Calculated properties

Formula & Symmetry & Case & Theory & Remark & Result \\
\hline
unsupported 6-cation-layer (100) slab cleaved from ferroelectric o-Hf$_{0.5}$Zr$_{0.5}$O$_2$ (Pca21) & - & polar axis c, Hf and Zr in alternate planes, 1×2 cell, bare, doped with 1 Ce for Hf per 51 Å² cell, dopants in the middle layers & LDA on r²SCAN+rVV10 geometries & not checked against measurements & solution energy (taking up fluorite CeO2 and giving off monoclinic HfO2) 0.525 eV per Ce \\
H-covered Ge(111) & - & reaction Si(SiH3)4(g) + H* → Si(SiH3)3* + SiH4(g) (exchange with a surface group; the two bonds swap partners) at a surface Ge atom, 1.25 nm² cell & rev-vdW-DF2//r²SCAN+rVV10 & not checked against measurements & reaction energy (from the separated reactants to the separated products) -0.57 eV \\
amorphous Ga-Zn-O with Ga:Zn = 1:5 & - & O atom (bonded to 4 Zn; 3.28 Å from the defect) at an O vacancy (charge +2; the missing O was bonded to 1 Ga and 3 Zn; nearest metals Ga at 2.0 Å, Zn at 2.1 Å, Zn at 2.6 Å, Zn at 2.7 Å and Ga at 3.2 Å) & r2SCAN & such values missed their lab check; a learned potential made the glass & quadrupole coupling C_Q of ¹⁷O -2.20 MHz; field-gradient asymmetry η 0.89 \\
gaseous Ni(iPr-amd) & - & name: (N,N'-diisopropylacetamidinato)nickel & G0W0@ωB97X-D3(BJ)//ωB97X-D3(BJ) & not checked against measurements & binding energy of occupied level 13 (counted from the highest, with levels of like energy grouped) 10.1 eV; binding energy of occupied level 14 (counted from the highest, with levels of like energy grouped) 10.9 eV; binding energy of occupied level 15 (counted from the highest, with levels of like energy grouped) 10.9 eV; binding energy of occupied level 16 (counted from the highest, with levels of like energy grouped) 11.2 eV; binding energy of occupied level 17 (counted from the highest, with levels of like energy grouped) 11.8 eV; binding energy of occupied level 18 (counted from the highest, with levels of like energy grouped) 11.9 eV \\
clean ($\bar{1}$11)-oriented monoclinic HfO$_2$ surface & - & N atom (in C2H6N; bonded to 2 C, and to Hf of the surface) of the adsorbed product of the step SiH(NMe2)3 → SiH(NMe2)2* + NMe2*, coverage 0.76 × 10¹⁴ cm⁻² & r²SCAN ΔSCF on r²SCAN+rVV10 geometries & its lab check passed, but had no case like this; the product may have lower forms & core-level N 1s binding energy (from the vacuum level of the adsorbate-free surface, calibrated to one measured line) 402.18 eV \\
Si(100)-(2×1):H with one H per dimer atom & - & etch step (*Si)2(*SiH)Si• + IF5(g) → (*Si)2(*SiH)SiF + IF4(g) (the dangling bond taking F from IF5), in-plane cell area of 1.18 nm² & HSE06-D3(BJ)//r²SCAN+rVV10 & not checked against measurements & adsorption energy before reaction (negative if bound) -0.39 eV \\
amorphous In-Ga-Zn oxide (In:Ga:Zn = 2:3:1) & - & Zn atom (bonded to 5 O at 1.99 to 2.12 Å), defect-free, quenched sample 3 & HSE06 on r²SCAN geometries & such values missed their lab check; a learned potential made the glass & quadrupole coupling C_Q of ⁶⁷Zn 20.9 MHz \\
anosovite-type Ta$_3$N$_5$ & - & substitutional Au impurity at the Ta site, 8f site, 6-fold N coordination, ⟨d⟩ = 2.09 Å & HSE06 & a further charge may be stable & highest stable charge 0.00 e; lowest stable charge -4 e \\
amorphous Ga-Zn oxide (Ga:Zn = 1:2) & - & Zn atom (bonded to 4 O; 3.46 Å from the defect) at interstitial H (charge +1; as a hydroxyl; nearest metals Zn at 2.3 Å, Zn at 2.4 Å, Ga at 2.5 Å, Zn at 2.5 Å and Zn at 2.5 Å) & LAK on r²SCAN geometries & such values missed their lab check; a learned potential made the glass & quadrupole coupling C_Q of ⁶⁷Zn 5.6 MHz \\
(110)-oriented rock-salt MgO/ZnO superlattice & - & 2 and 1 cation planes in turn, stress-free, space group Immm, pseudocubic axes a ≤ b, single domain at 0 K and fixed strain & r²SCAN+rVV10 with PBEsol's Born charges and ε∞ & not checked against measurements; r2SCAN+rVV10 misses the rise in permittivity seen in real (Be,Mg)O films & permittivity between fields of ±1 MV/cm (normal to the layers) 12.1; polarization induced by 1 MV/cm (normal to the layers) 0.98 μC/cm²; energy density stored at 1 MV/cm (normal to the layers) 0.49 J/cm³ \\
amorphous In-Ga-O with In:Ga = 3:1 & - & O atom (bonded to 4 In; 2.91 Å from the defect) at an O vacancy (charge 0; the missing O was bonded to 3 In and 1 Ga; nearest metals In at 1.5 Å, In at 2.4 Å, Ga at 2.5 Å, In at 2.6 Å and In at 2.8 Å) & LAK on r²SCAN geometries & such values missed their lab check; a learned potential made the glass; it may ionize in a larger cell; includes a lasting rearrangement of the glass & quadrupole coupling C_Q of ¹⁷O -3.60 MHz \\
attack of aqueous OH⁻ that breaks the Si–Si bond of the Si cluster model SiH$_3$-SiH$_3$ & - & extra explicit waters: 6, etchant: 1 M, mechanism: associative & PBE0-D3(BJ)/SMD//B3LYP-D4 & this method missed its lab check & Gibbs energy of the product complex relative to the separated reactants (25 °C) -61.3 kJ/mol \\
the transition state of the gas-phase protolysis ScCp3 + CH3OH → Sc(CH3O)Cp2 + CpH & - & singlet path & ωB97X-D3(BJ) & - & Sc-C distance (breaking bond) 2.71 Å; Sc-C Mayer bond order (breaking bond) 0.51; H-O distance (breaking bond) 1.32 Å; H-O Mayer bond order (breaking bond) 0.32; Sc-O distance (forming bond) 2.05 Å; Sc-O Mayer bond order (forming bond) 0.57 \\
beta-Si$_3$N$_4$ & - & defect pair of a substitutional B impurity at the Si site and a missing N atom, N sublattice position coordinated by 3 Si atoms, mean separation 1.73 Å, total spin magnetization 1 μB (charge state -1), 0 μB (charge state -2) & HISS & one charge is never the lowest (negative U); the pair isn't bound at some charges; such values missed their lab check & vertical photoionization energy (electron release from charge -2) 3.68 eV; vertical emission energy if radiative (hole capture at charge -2) 2.95 eV \\
rutile SnO$_2$ & No. 136 & substitutional Co impurity at the Sn site, charge 0, spin 1/2, about D2h symmetry, nucleus: Sn with 6 O at 2.06 to 2.07 Å, 5.85 Å from the atom with the most spin, mean of 4 alike & PBEsol on HSE06 geometries & the isotropic part lacks core polarization & isotropic ¹¹⁹Sn hyperfine coupling a -0.31 MHz; axial ¹¹⁹Sn hyperfine coupling b (A∥ = a + 2b) -0.11 MHz \\
HCOO adsorbed on Mo(110) with a precoverage of 10.7 CO nm⁻² & - & A = 1.12 nm² & rev-vdW-DF2 & - & shortest bond from adsorbate O to surface Mo 2.09 Å; O-C bond length within the adsorbate 1.27 Å; C-H bond length within the adsorbate 1.10 Å \\
amorphous In-Ga-Zn oxide (In:Ga:Zn = 3:2:1) & - & Zn atom (neighbours O at 1.94, 1.99, 2.08 and 2.17 Å; H at 1.85 Å; nearest metal In at 3.08 Å; 1.85 Å from the defect) at interstitial H (charge -1; as H on metal; nearest metals Zn at 1.8 Å, In at 1.9 Å, Ga at 2.6 Å, Ga at 3.0 Å and In at 3.0 Å) & HSE06 ΔSCF on r²SCAN geometries & not checked against measurements; a learned potential made the glass; usually not the lowest form at this charge; without the cell's charged background, about 0.2 eV higher per unit of positive charge & core-level Zn 2p binding-energy shift (relative to its element's mean in the defect-free film) -0.17 eV \\
an O vacancy near the interface of orthorhombic HfO2(100) on amorphous SiO2 & - & 1.8 Å into the orthorhombic HfO2 from interface 1, total charge 0, reaction: the O vacancy + H2 → 2 H on its cations & r2SCAN & one path at one site in one model; an end point may not be fully relaxed; the path dips below its end; not checked against measurements & energy of the final state relative to the neutral site alone and H2 in the gas -1.13 eV \\
pristine Ru(0001) & - & C atom (bonded to 3 H and C; one of 6 alike) of intact adsorbed 2,2,6,6-tetramethyl-3,5-heptanedione (enol), coverage 0.63 × 10¹⁴ cm⁻² & RPBE ΔSCF on r²SCAN+rVV10 geometries & not checked against measurements & core-level C 1s binding-energy shift (relative to C bonded to 3 H and C in gaseous Hthd, a mean over 6 such atoms, after adding the adsorbate-free surface's work function) -1.44 eV \\
reaction ZrCpCl3(g) + 5 AlH3(N(CH3)3)(g) → ZrAl3(s) + AlCp(g) + AlCl3(g) + 5 N(CH3)3(g) + 15/2 H2(g) & - & - & r²SCAN+rVV10//rev-vdW-DF2 & this method missed its lab check, putting depositions too far uphill & electronic reaction energy 1.89 eV; reaction free energy with each gas at 1 bar (200 °C) -3.32 eV; reaction free energy with each gas at 1 bar (300 °C) -4.32 eV; reaction free energy with each gas at 1 bar (400 °C) -5.33 eV \\
amorphous AlOF model & - & ligand transfer F* + AlH(CH3)2 → H* + AlF(CH3)2, which hands H to a top Al atom (originally bonded to 4 F and 2 O), cell area 1.39 nm² & r²SCAN+rVV10 & one site of one small amorphous model; the saddle may be that of another motion; the starting site has a lower form & Bader charge of the reacting F atom at the transition state -0.92 e; Bader charge of the reacting H atom at the transition state -0.74 e \\
reaction [Bi(C$_5$H$_7$O$_2$)(H$_2$O)$_6$]²⁺ ⇌ [Bi(C$_5$H$_7$O$_2$)(OH)(H$_2$O)$_2$]⁺ + 3 H$_2$O + H⁺ in aqueous solution & - & ligand, in any protonation state: acetylacetonate & ωB97M-V/SMD//B3LYP-D4 with 12 explicit outer waters & this method missed its lab check; the method's mean absolute error on like measurements is 1.6 log units & pKa at 25 °C 3.7; standard Gibbs energy of reaction at 25 °C 21.3 kJ/mol \\
HfZrO4 & Pc & Sc on Hf's site next to Y on Zr's site, polar orthorhombic phase, Hf and Zr in alternate (001) planes, charge -1, spin 1/2, about C1 symmetry, nucleus: O with 1 Sc at 2.12 Å, 1 Hf at 2.17 Å and 1 Y at 2.37 Å, with the most spin & HSE06 & this charge is never the stable one & isotropic ¹⁷O hyperfine coupling a -46.6 MHz; axial ¹⁷O hyperfine coupling b (A∥ = a + 2b) -117 MHz; quadrupole coupling eQVzz/h of ¹⁷O -13.6 MHz; field-gradient asymmetry η 0.10; net spin on the atom (in its Voronoi cell) 0.777 electrons; net s spin on the atom (in its PAW sphere) 0.011 electrons \\
OH-terminated β-Ga$_2$O$_3$(010) with 5.8 terminal OH/nm² plus 5.8 bridging OH/nm² & - & reaction O-In(acac)2* + H2O → O-In(OH)(acac)* + Hacac (co-reactant's ligand exchange; following O-H* + In(acac)3 → O-In(acac)2* + Hacac; the grafted In is bonded to one O and two OH of the surface), surface supercell of 1.37 nm² & r²SCAN+rVV10 & the reference surface relaxed to a lower form & length of the new In-O bond in the product 2.25 Å; length of the new H-O bond in the product 1.00 Å \\